First-principles data

formula	space group	theory	density of electronic states g(E) within roughly 0.4 eV on either side of the Fermi level [states/eV per atom]
Sc2Ge2Te7	No. 12	r²SCAN	0.429
Sn7Ge5Si2	No. 8	r²SCAN	0.050